First-principles data

O/Mo3Si(110) adlayer system with atomic O on the Si termination, surface cell area 1.35 nm² | rev-vdW-DF2 (remark: not checked against measurements) | adsorbate formation energy averaged over the layer, 0.7 nm⁻², with the chemical potential set by O2(g) -3.09 eV
an adlayer of IrCp on Ir(111), 1.61 nm² cell | RPBE//rev-vdW-DF2 (remark: not checked against measurements; a forced packing, past saturation) | mean formation energy per adsorbate at 5.6 per nm², against Ir(s), CH4(g) and H2(g) 8.06 eV
an adlayer of atomic F on Ru/Si-terminated CsCl-type RuSi(110), 0.97 nm² cell | r²SCAN+rVV10//rev-vdW-DF2 (remark: not checked against measurements; the surface itself rearranges; may be far too high, as forms that rebuild the surface were set aside) | adsorbate formation energy averaged over the layer, 16.5 nm⁻², with the chemical potential set by F2(g) -3.52 eV
an adlayer of CH3C on Pt(111), 1.29 nm² cell | rev-vdW-DF2 (remark: a forced packing, past saturation) | mean formation energy per adsorbate at 14.8 per nm², against CH4(g) and H2(g) 3.72 eV
an adlayer of N(CH3)2 on Al-terminated θ-CuAl2(001), 1.46 nm² cell | rev-vdW-DF2 (remark: not checked against measurements; the surface itself rearranges; at best metastable in rev-vdW-DF2; may be far too high, as forms that rebuild the surface were set aside) | adsorbate formation energy, averaged over all adsorbates at 6.2/nm², with respect to CH4(g), NH3(g) and H2(g) 1.50 eV
adlayer of RhCp on Rh(211), surface cell area 1.78 nm² | r²SCAN+rVV10//rev-vdW-DF2 (remark: not checked against measurements; the slab's lower magnetic state isn't used) | mean formation energy per adsorbate at 0.6 per nm², against Rh(s), CH4(g) and H2(g) 4.55 eV | mean formation energy per adsorbate at 1.1 per nm², against Rh(s), CH4(g) and H2(g) 4.41 eV | mean formation energy per adsorbate at 1.7 per nm², against Rh(s), CH4(g) and H2(g) 4.59 eV | mean formation energy per adsorbate at 2.2 per nm², against Rh(s), CH4(g) and H2(g) 4.60 eV | mean formation energy per adsorbate at 2.8 per nm², against Rh(s), CH4(g) and H2(g) 4.71 eV | mean formation energy per adsorbate at 3.4 per nm², against Rh(s), CH4(g) and H2(g) 4.85 eV
OH* on Ni/Si-terminated NiSi(111), surface cell area 1.16 nm² | RPBE//rev-vdW-DF2 (remark: not checked against measurements; the surface itself rearranges) | mean formation energy per adsorbate at 12.1 per nm², against H2O(g) and H2(g) -0.57 eV
adlayer of Cp on Si-terminated C54-TiSi2(111), surface cell area 1.82 nm² | RPBE//rev-vdW-DF2 (remark: not checked against measurements; a forced packing, past saturation) | mean formation energy per adsorbate at 6.6 per nm², against CH4(g) and H2(g) 8.78 eV
CN adlayer on the Si-terminated HfSi(210) surface (b < c < a), surface cell area 1.07 nm² | r²SCAN+rVV10//rev-vdW-DF2 (remark: not checked against measurements; the surface itself rearranges; at best metastable in rev-vdW-DF2) | adsorbate formation energy, averaged over all adsorbates at 9.4/nm², with respect to CH4(g), NH3(g) and H2(g) 2.93 eV
adlayer of NiCp on Ni-terminated δ-Ni2Si(100) (axes b < a < c), surface cell area 1.57 nm² | optB88-vdW//rev-vdW-DF2 (remark: not checked against measurements; lies above a mixture of thinner and denser layers in rev-vdW-DF2) | mean formation energy per adsorbate at 1.9 per nm², against Ni(s), CH4(g) and H2(g) 4.53 eV | mean formation energy per adsorbate at 5.1 per nm², against Ni(s), CH4(g) and H2(g) 5.61 eV
an adlayer of Me-amd on Al/Sc-terminated Al3Sc(111), 2.03 nm² cell, Me-amd: N,N'-dimethylacetamidinate | rev-vdW-DF2 (remark: not checked against measurements; a forced packing, past saturation) | adsorbate formation energy, averaged over all adsorbates at 4.4/nm², with respect to CH4(g), NH3(g) and H2(g) 3.94 eV
CH3C adlayer on Si-terminated TaSi2(10-12), surface cell area 1.53 nm² | rev-vdW-DF2 (remark: not checked against measurements) | mean formation energy per adsorbate at 0.7 per nm², against CH4(g) and H2(g) 1.31 eV | mean formation energy per adsorbate at 2.6 per nm², against CH4(g) and H2(g) 1.34 eV | mean formation energy per adsorbate at 3.9 per nm², against CH4(g) and H2(g) 1.46 eV | mean formation energy per adsorbate at 4.6 per nm², against CH4(g) and H2(g) 1.59 eV | mean formation energy per adsorbate at 6.5 per nm², against CH4(g) and H2(g) 1.82 eV | mean formation energy per adsorbate at 9.2 per nm², against CH4(g) and H2(g) 2.12 eV
an adlayer of (CH3)3CN on Mo(111), 1.55 nm² cell | r²SCAN+rVV10//rev-vdW-DF2 (remark: not checked against measurements) | adsorbate formation energy, averaged over all adsorbates at 0.6/nm², with respect to CH4(g), NH3(g) and H2(g) 1.67 eV | adsorbate formation energy, averaged over all adsorbates at 1.3/nm², with respect to CH4(g), NH3(g) and H2(g) 1.66 eV | adsorbate formation energy, averaged over all adsorbates at 1.9/nm², with respect to CH4(g), NH3(g) and H2(g) 1.66 eV | adsorbate formation energy, averaged over all adsorbates at 2.6/nm², with respect to CH4(g), NH3(g) and H2(g) 1.74 eV | adsorbate formation energy, averaged over all adsorbates at 3.2/nm², with respect to CH4(g), NH3(g) and H2(g) 1.79 eV | adsorbate formation energy, averaged over all adsorbates at 3.9/nm², with respect to CH4(g), NH3(g) and H2(g) 2.05 eV
SiH3* on Co/Si-terminated CoSi(100), surface cell area 1.17 nm² | optB88-vdW//rev-vdW-DF2 (remark: not checked against measurements; at best metastable in rev-vdW-DF2) | mean formation energy per adsorbate at 7.7 per nm², against SiH4(g) and H2(g) -0.55 eV | mean formation energy per adsorbate at 10.2 per nm², against SiH4(g) and H2(g) 0.02 eV
an adlayer of SiH on Sc/Si-terminated ScSi(010) (axes c < a < b), 1.16 nm² cell | optB88-vdW//rev-vdW-DF2 (remark: not checked against measurements; lies above a mixture of thinner and denser layers in rev-vdW-DF2) | mean formation energy per adsorbate at 5.2 per nm², against SiH4(g) and H2(g) -0.38 eV
an adlayer of OH on Si-terminated PtSi(011) (axes b < a < c), 1.58 nm² cell | r²SCAN+rVV10//rev-vdW-DF2 (remark: not checked against measurements; the surface itself rearranges; at best metastable in rev-vdW-DF2; may be far too high, as forms that rebuild the surface were set aside) | mean formation energy per adsorbate at 12.7 per nm², against H2O(g) and H2(g) -0.95 eV
I/NbSi2(10-12) adlayer system with atomic I on the Si termination, surface cell area 1.53 nm² | optB88-vdW//rev-vdW-DF2 (remark: not checked against measurements; the surface itself rearranges; at best metastable in rev-vdW-DF2) | adsorbate formation energy averaged over the layer, 8.5 nm⁻², with the chemical potential set by I2(g) -1.06 eV
an adlayer of CH on Hf/N-terminated HfN(100), 1.03 nm² cell | optB88-vdW//rev-vdW-DF2 (remark: not checked against measurements; the program warned about an electronic state) | mean formation energy per adsorbate at 1.0 per nm², against CH4(g) and H2(g) 2.08 eV | mean formation energy per adsorbate at 5.8 per nm², against CH4(g) and H2(g) 1.94 eV | mean formation energy per adsorbate at 7.8 per nm², against CH4(g) and H2(g) 1.91 eV | mean formation energy per adsorbate at 8.8 per nm², against CH4(g) and H2(g) 1.98 eV | mean formation energy per adsorbate at 9.7 per nm², against CH4(g) and H2(g) 2.10 eV
an adlayer of CN on Mo/N-terminated β-Mo2N(001), 1.08 nm² cell | rev-vdW-DF2 (remark: not checked against measurements; the surface itself rearranges; at best metastable in rev-vdW-DF2; a forced packing, past saturation) | adsorbate formation energy, averaged over all adsorbates at 14.8/nm², with respect to CH4(g), NH3(g) and H2(g) 3.13 eV
CH3C adlayer on Si-terminated NiSi2(111), surface cell area 1.15 nm² | RPBE//rev-vdW-DF2 (remark: not checked against measurements) | mean formation energy per adsorbate at 0.9 per nm², against CH4(g) and H2(g) 3.09 eV
atomic H adlayer on Al/Rh-terminated RhAl(110), surface cell area 1.01 nm² | rev-vdW-DF2 (remark: not checked against measurements) | adsorbate formation energy averaged over the layer, 15.8 nm⁻², with the chemical potential set by H2(g) -0.26 eV | adsorbate formation energy averaged over the layer, 17.8 nm⁻², with the chemical potential set by H2(g) -0.17 eV | adsorbate formation energy averaged over the layer, 21.8 nm⁻², with the chemical potential set by H2(g) -0.04 eV | adsorbate formation energy averaged over the layer, 23.7 nm⁻², with the chemical potential set by H2(g) 0.01 eV
an adlayer of NH on Al/Ru-terminated RuAl(110), 1.01 nm² cell | optB88-vdW//rev-vdW-DF2 (remark: not checked against measurements) | mean formation energy per adsorbate at 12.8 per nm², against NH3(g) and H2(g) -0.16 eV
an adlayer of CH3C on Al-terminated γ-TiAl(110), 1.37 nm² cell | rev-vdW-DF2 (remark: not checked against measurements; the surface itself rearranges) | mean formation energy per adsorbate at 8.8 per nm², against CH4(g) and H2(g) 2.05 eV | mean formation energy per adsorbate at 9.5 per nm², against CH4(g) and H2(g) 2.13 eV
an adlayer of SiH on Ru(0001), 1.02 nm² cell | RPBE//rev-vdW-DF2 | mean formation energy per adsorbate at 14.7 per nm², against SiH4(g) and H2(g) -0.72 eV | mean formation energy per adsorbate at 15.7 per nm², against SiH4(g) and H2(g) -0.58 eV
Cp overlayer on the (110) face of tungsten, surface cell area 1.78 nm² | RPBE//rev-vdW-DF2 (remark: not checked against measurements) | mean formation energy per adsorbate at 3.9 per nm², against CH4(g) and H2(g) 6.19 eV
CHC adlayer on Al-terminated Al3Ta(110), surface cell area 1.4 nm² | RPBE//rev-vdW-DF2 (remark: not checked against measurements; the surface itself rearranges; at best metastable in rev-vdW-DF2; may be far too high, as forms that rebuild the surface were set aside) | mean formation energy per adsorbate at 8.6 per nm², against CH4(g) and H2(g) 4.07 eV
CH3O adlayer on the Si-terminated TiSi(210) surface (b < c < a), surface cell area 0.97 nm² | rev-vdW-DF2 (remark: not checked against measurements; the surface itself rearranges; at best metastable in rev-vdW-DF2) | adsorbate formation energy, averaged over all adsorbates at 12.3/nm², with respect to CH4(g), H2O(g) and H2(g) 0.63 eV
an adlayer of MoCp on Si-terminated hexagonal MoSi2(10-11), 1.78 nm² cell | rev-vdW-DF2 (remark: not checked against measurements; lies above a mixture of thinner and denser layers in rev-vdW-DF2) | mean formation energy per adsorbate at 2.8 per nm², against Mo(s), CH4(g) and H2(g) 4.46 eV
an adlayer of NH on Co/Si-terminated CoSi2(110), 1.21 nm² cell | r²SCAN+rVV10//rev-vdW-DF2 (remark: not checked against measurements; the surface itself rearranges; at best metastable in rev-vdW-DF2; may be too high, as it was run without spin) | mean formation energy per adsorbate at 12.4 per nm², against NH3(g) and H2(g) -0.30 eV
BH on Cu(111), surface cell area 0.9 nm² | optB88-vdW//rev-vdW-DF2 | mean formation energy per adsorbate at 1.1 per nm², against BH3(g) and H2(g) -0.20 eV | mean formation energy per adsorbate at 6.7 per nm², against BH3(g) and H2(g) -0.92 eV | mean formation energy per adsorbate at 11.1 per nm², against BH3(g) and H2(g) -0.94 eV | mean formation energy per adsorbate at 15.5 per nm², against BH3(g) and H2(g) -0.87 eV | mean formation energy per adsorbate at 18.9 per nm², against BH3(g) and H2(g) -0.81 eV
adlayer of atomic N on Al-terminated D023-ZrAl3(110), surface cell area 1.47 nm² | optB88-vdW//rev-vdW-DF2 (remark: not checked against measurements) | adsorbate formation energy averaged over the layer, 0.7 nm⁻², with the chemical potential set by N2(g) -1.51 eV | adsorbate formation energy averaged over the layer, 2.0 nm⁻², with the chemical potential set by N2(g) -1.45 eV
CH3O adlayer on Al-terminated Al3Ti(110), surface cell area 1.4 nm² | r²SCAN+rVV10//rev-vdW-DF2 (remark: not checked against measurements; the surface itself rearranges; at best metastable in rev-vdW-DF2; may be far too high, as forms that rebuild the surface were set aside) | adsorbate formation energy, averaged over all adsorbates at 13.6/nm², with respect to CH4(g), H2O(g) and H2(g) 0.43 eV